Computed values

According to DFT-PBEsol, ordered GaP₀.₂₅As₀.₅Sb₀.₂₅ (space group Amm2) (remark: doubtful: it includes the strain energy of another functional's geometry) has a formation energy per atom of -0.24 eV/atom.
According to DFT-PBEsol, TaNbP2 (space group Pmma) has a formation energy per atom of -0.65 eV/atom.
At the DFT-PBE level, PbZnSTe (space group Pmmn) shows a formation energy per atom of -0.33 eV/atom.
According to PET-OMat-S (machine-learned potential), NbMoN₂ (space group P3̄m1) has a formation energy per atom of -0.70 eV/atom.
At the PET-OMat-S (machine-learned potential) level, NbCrAlC (space group P6₃mc) shows a formation energy per atom of -0.31 eV/atom.
At the DFT-PBEsol level, Mn₂NiNbO₆ (space group R3) (remark: not the ground state) shows a formation energy per atom of -1.78 eV/atom.
According to DFT-r2SCAN, Li₂PdBr₄ (space group P4/mmm) has a formation energy per atom of -1.15 eV/atom.
According to DFT-PBE, CaMgF₄ (space group Pmn2₁) has a formation energy per atom of -3.60 eV/atom.
According to DFT (LDA), ScSb₃Se₃Te₃ (space group Cm) (remark: doubtful: it includes the strain energy of another functional's geometry) has a formation energy per atom of -0.43 eV/atom.
At the MACE-MPA-0 (machine-learned potential) level, RhCoAl4 (space group P4/mmm) shows a formation energy per atom of -0.56 eV/atom.
According to PBE+U, EuCoZn₁₂ (space group Fm3̄c) has a formation energy per atom of -0.16 eV/atom.
At the rVV10 level, HfSnS₃Se (space group P3m1) shows a formation energy per atom of -0.99 eV/atom.
At the DFT-PBE level, MnFeCo₃Pt₃ (space group P4mm) shows a formation energy per atom of -0.14 eV/atom.
At the DFT-r2SCAN level, Ta₂Ga₃ (space group P4/m) shows a formation energy per atom of -0.18 eV/atom.
At the MS2 level, ordered Na₀.₇₅Rb₀.₂₅F (space group Pm3̄m) (remark: doubtful: it includes the strain energy of another functional's geometry) shows a formation energy per atom of -2.47 eV/atom.
At the PET-OMat-S (machine-learned potential) level, TiAuAg2 (space group P4/mmm) shows a formation energy per atom of 0.00 eV/atom.
At the DFT-PBEsol level, MgZn₅O₆ (space group R3) shows a formation energy per atom of -1.70 eV/atom.
According to DFT-r2SCAN, Au2AgIn3Sn6 (space group Cm) (remark: doubtful: it includes the strain energy of another functional's geometry) has a formation energy per atom of 0.04 eV/atom.
According to PET-OMat-S (machine-learned potential), ordered Ga₀.₂₅Sc₀.₇₅N (space group P4/mmm) has a formation energy per atom of -1.45 eV/atom.
According to MACE-MPA-0 (machine-learned potential), Ru2C3 (space group P63/mmc) has a formation energy per atom of 0.60 eV/atom.
According to DFT-PBE, Mg2TiGeO6 (space group R3) has a formation energy per atom of -2.61 eV/atom.
According to DFT-PBE, Hf₂MoN₃ (space group P3̄m1) has a formation energy per atom of -1.21 eV/atom.
At the PET-OMAD-S (machine-learned potential) level, Na₂Mg₃Te₄ (space group P4̄3m) shows a formation energy per atom of -0.78 eV/atom.
At the DFT-PBEsol level, Na₅LiTe₆ (space group P6̄2m) shows a formation energy per atom of -0.67 eV/atom.
According to DFT-r2SCAN, Au₃Ag₃Bi₂ (space group Pmm2) (remark: doubtful: it includes the strain energy of another functional's geometry) has a formation energy per atom of 0.16 eV/atom.
At the DFT-PBE level, Co₃AgCuIn (space group P3m1) (remark: doubtful: it includes the strain energy of another functional's geometry) shows a formation energy per atom of 0.43 eV/atom.
According to PBE+U, EuNi2Si (space group Pnma) has a formation energy per atom of -0.41 eV/atom.
According to DFT (LDA), YAl₂N₃ (space group P3̄m1) (remark: doubtful: it includes the strain energy of another functional's geometry) has a formation energy per atom of -1.57 eV/atom.
According to DFT-PBE, ordered In₀.₅Al₀.₅Sb₀.₇₅As₀.₂₅ (space group R3m) has a formation energy per atom of -0.17 eV/atom.
At the SCAN level, Pb3S2Se (space group P-3m1) (remark: doubtful: it includes the strain energy of another functional's geometry) shows a formation energy per atom of -0.59 eV/atom.
According to rSCAN, Li₂ReMoO₆ (space group R3̄) (remark: doubtful: it includes the strain energy of another functional's geometry) has a formation energy per atom of -2.04 eV/atom.
At the DFT-PBE level, Na₆CS (space group R3̄m) (remark: doubtful: it includes the strain energy of another functional's geometry) shows a formation energy per atom of 0.23 eV/atom.